{"formula": "Zr3Pd2CuAl3", "sg": "P-62m", "xc": "r2SCAN", "hyperbolic window width [eV]": 0.00, "average imaginary part of the interband relative permittivity (800–2500 nm)": 39}
{"formula": "IrPd2Al2", "sg": "Cmmm", "xc": "r2SCAN", "hyperbolic window width [eV]": 0.00, "average imaginary part of the interband relative permittivity (800–2500 nm)": 17}
{"formula": "Ti6MoGa", "sg": "P-6m2", "xc": "r2SCAN", "hyperbolic window width [eV]": 0.00, "average imaginary part of the interband relative permittivity (800–2500 nm)": 54}
{"formula": "Y4RhIr3", "sg": "P4/mmm", "xc": "r2SCAN", "hyperbolic window width [eV]": 0.00, "average imaginary part of the interband relative permittivity (800–2500 nm)": 51}
{"formula": "La2NiPd", "sg": "P21/m", "xc": "r2SCAN", "hyperbolic window width [eV]": 0.00, "average imaginary part of the interband relative permittivity (800–2500 nm)": 22}
{"formula": "Ca3Pd6PtB2", "sg": "R-3m", "xc": "r2SCAN", "hyperbolic window width [eV]": 0.00, "average imaginary part of the interband relative permittivity (800–2500 nm)": 44}
{"formula": "Hf3V8W", "sg": "P3m1", "xc": "r2SCAN", "hyperbolic window width [eV]": 0.00, "average imaginary part of the interband relative permittivity (800–2500 nm)": 53}
{"formula": "BaNb3S6", "sg": "P6_3/mcm", "xc": "r2SCAN", "hyperbolic window width [eV]": 0.39, "average imaginary part of the interband relative permittivity (800–2500 nm)": 0.02}
{"formula": "Cu4Zn5", "sg": "I4/mmm", "xc": "r2SCAN", "hyperbolic window width [eV]": 0.00, "average imaginary part of the interband relative permittivity (800–2500 nm)": 6.8}
{"formula": "La2Au6Ga", "sg": "P-3m1", "xc": "r2SCAN", "hyperbolic window width [eV]": 0.00, "average imaginary part of the interband relative permittivity (800–2500 nm)": 45}
{"formula": "YAg2Al5", "sg": "Immm", "xc": "r2SCAN", "hyperbolic window width [eV]": 0.00, "average imaginary part of the interband relative permittivity (800–2500 nm)": 37}
{"formula": "Zr8Cu", "sg": "I4/mmm", "xc": "r2SCAN", "hyperbolic window width [eV]": 0.00, "average imaginary part of the interband relative permittivity (800–2500 nm)": 57}